| formula | symmetry | system | functional | remark | result |
|---|---|---|---|---|---|
| NaBS2 | R-3c | sulfur-site arsenic (2-fold site), 1 out of 24 | TASK | - | net μ_spin per cell 0.996 μB; maximum local spin moment 0.372 μB |
| Sc3PtZn3Si2 | P-62m | (10-10) surface, 5.6 Å film | DFT (PBEsol) | - | surface energy γ 1.8 J/m2 |
| Hf2MgC | R-3m | (11-20) facet, 8.1 Å slab | hybrid DFT (HSE06) | - | calculated electronic band gap 0.0 eV |
| Mg14ZnSi | P-6m2 | neutral Mg vacancy (next to 10 Mg and 2 Zn), 32-atom cell, from the pure elements | DFT (r2SCAN) | doubtful | formation energy E_f 0.8 eV |
| ordered Hf0.5Zr0.5Mo2O8 | Pm | - | DFT (r2SCAN) | - | calculated electronic band gap 3.6 eV |
| AlCr4AgS8 | F-43m | neutral aluminum antisite on the chromium site, 28-site supercell, all Δμ = 0 relative to the elemental phases | DFT (r2SCAN) | not the ground state | formation energy E_f -0.4 eV |
| ordered In0.75Al0.25N | Pm | - | r2SCANh | - | calculated widest gap in the density of states around EF 1.335 eV; calculated ε(lowest unoccupied) − ε(highest occupied) 1.335 eV |
| ordered Hf0.5Ti0.5Se2 | C2/m | two-dimensional crystal, 1 monolayer | HSE06+D3(BJ) | doubtful: it includes the strain energy of another functional's geometry | formation energy from the elements -1.2 eV atom⁻¹ |
| ordered InTe0.125S0.25Se0.625 | P3m1 | sulfur-site phosphorus (site 1 of 2), 1 out of 6 | rVV10 | - | energy of substitution 1.7 eV |
| InZr3C | C2/m | neutral zirconium vacancy (14-fold site), 30-site supercell, all Δμ = 0 relative to the elemental phases | hybrid DFT (HSE06) | doubtful: it includes the strain energy of another functional's geometry | formation energy E_f 2.9 eV |
| V3GaO8 | Cm | - | vdW-DF | doubtful: it includes the strain energy of another functional's geometry | formation energy from the elements -2.5 eV atom⁻¹ |
| Ti4Ru | R-3m | (11-20) surface, 8.8 Å film | r2SCAN+SOC | - | WF 4.3 eV |